With BEEF-vdW, we obtain for the (001) surface of MgTi4O8 [F-43m] (12.6 Å film) (remark: doubtful: the k-mesh, or the interpolation on it, may be too coarse) a WF of 3.7 eV. With HSE, we obtain for the (001) surface of CaPd4Ge2 [P42/mnm] (3.9 Å film) (remark: doubtful) a WF of 4.3 eV.